B27 titanium monosilicide, (100) facet, 9.8 Å film | r2SCAN meta-GGA | surface energy σ: 2.47 J m-2